Si(100)-(2×1), with one Br on each dimer atom, one impact of a neutral 25 eV Xe atom, incident along the normal, aimed at a point 0.1 Å from the highest Si atom, on a line that passes 0.77 Å from Br 2.1 Å above the top and 0.10 Å from Si at the top, slab at 0 K, depths below the host's highest atom, negative above it by r2SCAN molecular dynamics (remark: one trajectory, not a mean) -> projectile kinetic energy at 1.3 fs 25.02 eV, projectile kinetic energy at 11.6 fs 24.99 eV, projectile kinetic energy at 22.3 fs 24.55 eV, projectile kinetic energy at 33.3 fs 21.82 eV, projectile kinetic energy at 45.8 fs 12.05 eV, projectile kinetic energy at 48.8 fs 9.59 eV
Si–O bond cleavage in the silicon oxynitride cluster model Si(OSiH<sub>3</sub>)<sub>2</sub>(NH<sub>2</sub>)-OSiH<sub>3</sub> by H<sub>3</sub>PO<sub>4</sub> in aqueous solution, 3 further explicit waters, etchant at 1 mol/L, associative path by ωB97M-V/C-PCM//B3LYP-D4 (remark: this method missed its lab check; no saddle was found, so a constrained structure stands in for it) -> ΔG<sub>TS2</sub> (Si-O breaking + H transfer, T = 25 °C, relative to the free reactants) 32.2 kJ mol⁻¹
w-aluminum nitride, aluminum vacancy defect complexed with germanium on the aluminum site, charge 0, spin 1, about C1 symmetry, nucleus: Al with 4 N at 1.87 to 1.91 Å, 4.6 Å from the atom with the most spin by HSE06 hybrid DFT (remark: the isotropic part lacks core polarization) -> smallest-magnitude principal value of the ²⁷Al hyperfine tensor -13.0 MHz, principal ²⁷Al hyperfine coupling of second-largest magnitude -14.4 MHz, largest-magnitude principal value of the ²⁷Al hyperfine tensor -14.7 MHz
the reaction H2* + Cl* → HCl* + H* on Ru/Si-terminated CsCl-type RuSi(110) precovered with 8.2 Cl per nm², 0.97 nm² cell by rev-vdW-DF2 (remark: this method missed its lab check on clean surfaces' barriers; the surface itself rearranges; the layer rearranges into a lower form than its reference; the layer has a lower arrangement that the search missed; the layer rearranges into a higher form than its reference, and a lower one may exist; the search may have missed a lower arrangement of the layer) -> activation energy of the reverse reaction from the separately adsorbed products 0.87 eV
the gas-phase addition VOCl3 + BCl3 → V(BCl2O)Cl4 by ωB97X-D3(BJ) -> Δ<sub>r</sub>S(298 K, 1 bar) -157.4 J/(mol K), zero-point vibrational energy contribution to the heat of reaction 3.8 kJ mol⁻¹
(CH<sub>3</sub>)<sub>3</sub>CNH<sub>2</sub>(ads) → CH<sub>3</sub>C(CH<sub>2</sub>)(CH<sub>3</sub>)NH<sub>2</sub>(ads) + H(ads) on Mo(110) at a PhEt precoverage of 1.7 nm⁻², 1.75 nm² cell, PhEt: ethylbenzene by optB88-vdW//rev-vdW-DF2 (remark: the same calculation in rev-vdW-DF2 missed its lab check on clean surfaces' barriers; the layer rearranges into a higher form than its reference, and a lower one may exist; the search may have missed a lower arrangement of the layer; the clean surface's cell may differ in width) -> ΔE<sub>a</sub>,app (covered − clean), with gas-phase reference states 0.39 eV
α-cristobalite SiO2(101) with 4.9 single silanols per nm², etch step (*O)3Si(OH) + HF(g) + NH3(g) → (*O)2SiF(OH) + *OH + NH3(g) (HF breaking the Si-O back bond, with NH3 as the proton's relay), 1.63 nm² cell by r2SCAN+rVV10 (remark: this method missed its lab check on barriers; a barrierless path may exist; a better way to the gas may need less; a higher saddle may lie on the way; other bonds change too; the saddle covers only a later part of the step) -> effective activation energy E<sub>a</sub>,eff (largest uphill climb from any state to a later one, desorption included) 1.79 eV
F/a-HfO<sub>2</sub> at 6.7 F atoms nm⁻², surface Hf atom (bonded to 4 O and 2 F, and to N of the adsorbate; 3.3 Å below the adsorbate-free surface's top heavy atom) beside intact adsorbed N2H4, coverage 0.84 per nm² by r2SCAN ΔSCF on r2SCAN+rVV10 geometries (remark: its lab check passed, but had no case like this; one small patch, and a learned potential made the glass; the surface is metastable, as it has a lower form; a bond of the surface opens; less sure for a transition metal in a compound) -> Hf 4f7/2 core-level shift with respect to the substrate line 0.74 eV, Hf 4f7/2 XPS shift due to initial-state effects, measured from the substrate's own peak 0.58 eV, final-state relaxation term in BE(Hf 4f7/2) − BE(substrate Hf 4f7/2) 0.16 eV
fluorite calcium fluoride, oxygen on the fluorine site, net spin 1 μB at charge 0 and 0 μB at charge -1 by DD-r2SCAN (remark: such barriers missed their lab check, and real ones can be far lower) -> electron capture barrier E<sub>b</sub> (classical, CCD, initial charge state q = 0) 1.74 eV
hydroxylated α-Al<sub>2</sub>O<sub>3</sub>(0001) slab bearing 15.3 bridging OH per square nanometer of surface, band of the bend of OH bonded to two Al (the 3rd highest in wavenumber of 4 such; one mode per cell) at the reacting site after the step O-H* + Si(nPr)Cl3 → O-Si(nPr)Cl2* + HCl, 1.4 nm² cell by r2SCAN+rVV10 (remark: not checked against measurements; the product may have lower forms) -> IR intensity per cell from the dynamic dipole normal to the surface 0.1 km/mol
protonolysis reaction BBr(NH<sub>2</sub>)<sub>2</sub>(g) + NH<sub>3</sub>(g) → B(NH<sub>2</sub>)<sub>3</sub>(g) + HBr(g) by r2SCAN-D4//ωB97X-D3(BJ) -> enthalpy change from reactants to products at 298 K 9.8 kJ mol⁻¹
cuprite dicopper oxide, hydrogen interstitial complexed with sodium on the copper site, charge +1 by r2SCAN meta-GGA -> mean Bader charge on 3 Cu atoms at 4.9 Å from the defect centre 0.55 e, Bader partial charge q on one copper atom lying 5.0 Å from the defect center 0.55 e, Bader partial charge q on one copper atom lying 6.1 Å from the defect center 0.56 e
wurtzite GaN [P63mc], Li on Ga's site next to Zn on Ga's site, net spin 2 μB at charge +1 and 1 μB at charge 0 by r2SCAN meta-GGA (remark: the spin is unsure; from an extrapolated curve; such barriers missed their lab check, and real ones can be far lower) -> electron capture barrier from Marcus theory (initial charge state +1) 0.75 eV, classical hole-capture energy barrier from the crossing of the configuration-coordinate curves, initial charge 0 0.15 eV, hole capture barrier from Marcus theory (initial charge state 0) 0.16 eV
amorphous Si<sub>3</sub>N<sub>4</sub> with NH<sub>2</sub> and NH surface densities of 4.3 and 4.3 nm⁻², etch step (*N)3SiF + HCl(g) → (*N)2SiClF + *NH (HCl breaking the Si-N back bond), at the Si that starts bonded to F at 1.61, N at 1.74, N at 1.74 and N at 1.75 Å, whose 1.74 Å bond breaks, 1.16 nm² cell by transition-state theory on RPBE//r2SCAN+rVV10 (remark: r2SCAN+rVV10 missed its lab check on barriers; a higher saddle may lie on the way; a proton is already shared or passed in the adsorbed state; its edge-sharing tetrahedra may be unusually reactive; one patch of a glass that a learned potential made; one site of one small amorphous model; the saddle covers only a later part of the step; the surface is metastable, as it has a lower form) -> log10 of the rate constant in s⁻¹ for passage from the adsorbed state through the TS at 25 °C -27.0, log10 of the rate constant in s⁻¹ for passage from the adsorbed state through the TS at 250 °C -10.0, log10 of the rate constant in s⁻¹ for passage from the adsorbed state through the TS at 600 °C -0.9
Ge–Si bond cleavage in GeH(SiH<sub>3</sub>)<sub>2</sub>-SiH<sub>3</sub> (SiGe cluster model) by HF<sub>2</sub>⁻ and NH<sub>4</sub>⁺ in aqueous solution, 3 further explicit waters, etchant at 1 mol/L, its parts already together, direct path with no adduct by ωB97M-V/C-PCM//B3LYP-D4 (remark: this method missed its lab check; ωB97M-V's barriers for Ge and SiGe are far above those from measured etch rates) -> Gibbs energy of activation at 25 °C taken as the largest increase from the reactants or any preceding minimum 182.1 kJ mol⁻¹, common logarithm of the transition-state theory (TST) rate per bond per second with 1 molar pre-associated etchant at 25 °C -19.1
F diffusion along the Σ5 (310)[001] symmetric tilt grain boundary in fcc Ir by DFT (PBEsol) (remark: the same calculation in r2SCAN missed its lab check) -> energy of the segregated solute minus that at its most stable site in bulk Ir -1.67 eV
Ta<sub>4</sub>N<sub>3</sub> [I4/mmm], Re<sub>i</sub> diffusion, vacancy-ordered rock-salt structure by optB86b-vdW on r2SCAN geometries (remark: not checked against measurements) -> migration barrier in all three dimensions 2.76 eV, transition-state solution energy of Re, highest saddle, vs. elemental bulk Re 10.75 eV
surface step Rh(acac)3* → Rh(acac)2* + acac* on a slab of Rh(111) carrying 1.3 preadsorbed acetylacetonate per nm², 1.57 nm² cell, acac: acetylacetonate by rev-vdW-DF2 (remark: DFT didn't follow the whole path; further bonds break past the saddle) -> Rh-O separation at the saddle point for the dissociating bond 3.12 Å, absolute value of the transition-state imaginary frequency, frozen slab 376 cm⁻¹, total net Bader charge of the adsorbed species in the TS geometry -0.93 e, zero-point energy correction to the forward activation energy -0.05 eV
amorphous In-Ga-Zn-O (In:Ga:Zn = 1:3:2), O atom (bonded to 2 Ga and 1 Zn at 1.84 to 1.98 Å), defect-free, quenched sample 8 by HSE06 on r2SCAN geometries (remark: such values missed their lab check; a learned potential made the glass) -> ¹⁷O quadrupole coupling constant (C_Q) 5.89 MHz
a-In-Ga-O (cation ratio In:Ga = 1:5), O atom (bonded to 1 In and 2 Ga; 2.55 Å from the defect) at interstitial H (charge -1; as H on metal; nearest metals Ga at 1.6 Å, In at 2.1 Å, Ga at 3.0 Å, Ga at 3.0 Å and Ga at 3.3 Å) by r2SCAN meta-GGA (remark: such values missed their lab check; a learned potential made the glass; usually not the lowest form at this charge) -> ¹⁷O quadrupole coupling constant (C_Q) 5.18 MHz, electric field gradient asymmetry parameter 0.35
dissociation of adsorbed Ta(CH<sub>3</sub>)<sub>2</sub>(NH) to adsorbed Ta(CH<sub>3</sub>)<sub>2</sub> and NH on N-terminated ε-TaN(10-11) by harmonic transition-state theory on RPBE//rev-vdW-DF2 (remark: the saddle has no imaginary mode on a rigid slab) -> log10 of the rate constant of the forward reaction in s⁻¹ at 200 °C 1.7, log10 of the rate constant of the forward reaction in s⁻¹ at 300 °C 3.6, log10 of the rate constant of the forward reaction in s⁻¹ at 400 °C 4.9, log10 of the backward rate constant in site⁻¹ s⁻¹ at 300 °C and unit coverages 7.5
a-In-Ga-O (cation ratio In:Ga = 3:1), In atom (bonded to 6 O and 1 H; to 6 O without the defect; 2.15 Å from the defect) at interstitial H (charge -1; as H on metal; nearest metals In at 1.8 Å, In at 2.1 Å, In at 2.3 Å, In at 2.8 Å and In at 3.5 Å) by HSE06 on r2SCAN geometries (remark: such values missed their lab check, which had only other elements; a learned potential made the glass; usually not the lowest form at this charge) -> C_Q (e²qQ/h) of ¹¹⁵In -335 MHz
ordered Hf<sub>0.5</sub>Zr<sub>0.5</sub>O<sub>2</sub> [Pc], tantalum on the hafnium site complexed with aluminum on the hafnium site, polar orthorhombic phase, Hf and Zr in alternate (001) planes, charge +1, spin 1/2, about C1 symmetry by PBEsol on HSE06 geometries -> total aluminum spin population -0.01 electrons, total hafnium spin population -0.01 electrons, total oxygen spin population 1.02 electrons, total tantalum spin population 0.00 electrons, total zirconium spin population -0.01 electrons
a-InGaZnO<sub>4</sub> cooled at a rate of 3 × 10¹² K/s, O atom (neighbours Ga at 1.85 Å (which has 4 O), In at 2.12 Å (6 O), Zn at 2.13 Å (4 O), In at 2.52 Å (6 O)), defect-free, quenched sample 8, 1 eV broadening, energy scale calibrated to ZnO's measured peak by LAK with a full core hole on r2SCAN geometries (remark: not checked against measurements; a learned potential made the glass) -> O K-edge absorption cross section at the 1st of 3 peaks 0.91 Mb, σ<sub>peak</sub> (O K-edge, 2nd of 3 peaks) 0.93 Mb, O K-edge XANES intensity at the top of peak 3 of 3 (as a cross section) 0.89 Mb